Within r2SCAN+rVV10, BaAgTeF (No. 129) is found to have an electron mass in the lightest direction of 0.30 mₑ, an electron mass in the heaviest direction of 0.39 mₑ, an electrons' distance to the next band at their edge of 0.23 eV, an electrons' least distance to the next band, among the states near their edge of 0.16 eV, a distance from the electrons' edge to the other spin's of 0.00 eV and a hole mass in the lightest direction of 0.47 mₑ.
the (112) UNiGa5 surface (No. 123) (slab: large) was studied in DFT (r2SCAN), where its adsorption energy of H by r2SCAN equals -0.32 eV.
Zr2N2Te (No. 194) was studied in DFT (r2SCAN) (remark: another defect is cheaper), where its energy of the cheapest swap of two unlike atoms equals 9.50 eV.
Within r2SCAN+rVV10, Tm2Te5O13 (No. 2) is found to have a density of 6.70 g/cm³ and an energy above competing phases of 3 meV/atom.